Computed values

Q: What does r2SCAN give for a neutral Hf-on-Zr antisite (site 2 of 3) in HfZr3 (Pmm2) (32-atom cell, Zr-rich)?
A: The ΔE_f is 0.0 eV.

Q: What does r2SCAN+D3(BJ) give for a 2D sheet of HfZrTi2Se8 (C2/m, #12) (1 layer)?
A: The cleavage energy is 0.4 J/m².

Task: estimate the r2SCAN result for a neutral iridium vacancy (VIr) (site 1 of 3) in YIr3 (C2/m, #12) (36-atom cell).
Answer: electronic density of states near the Fermi level (within about 0.4 eV) 0.795 states/eV per atom

Task: estimate the vdW-DF-cx result for a silver dopant on a gold site (AgAu) in Sr3Pt7Au2 (C2/m, #12) (1 in 6) (remark: doubtful: it includes the strain energy of another functional's geometry).
Answer: energy of substitution 0.2 eV

Task: estimate the rev-vdW-DF2 result for a 2D sheet of FePbO3 (R-3, #148) (2 layers).
Answer: electronic density of states near the Fermi level (within about 0.2 eV) 0.640 states/eV per atom, electron spin polarization in an energy window around E_F -100 % and highest spin moment of any atom 1.625 Bohr magnetons

Task: estimate the rVV10 result for a sheet of Zr2TiSn2Se10 (C2/m) (1 layer).
Answer: VBM depth below vacuum 5.8 eV

Q: What does HSE12 give for the (110) surface of Ag2HgGeS2Te2 (Fmm2, #42) (9.0 Å film) (remark: doubtful: this k-mesh is coarse for a metal)?
A: The VBM depth below vacuum is 5.7 eV.

Task: estimate the r2SCAN result for the (110) surface of TiAuZn2 (F-43m, #216) (8.8 Å film).
Answer: vacuum work function 4.6 eV